First-principles data

hybrid DFT (HSE06) gives the complex formed by aluminum substituting for indium and carbon substituting for oxygen (AlIn–CO) in bixbyite In2O3 (#206) (charge-state-specific ground-state geometry) (remark: not checked against measurements) a charge-state transition level (2+/4+) referenced to the VBM of 2.24 eV.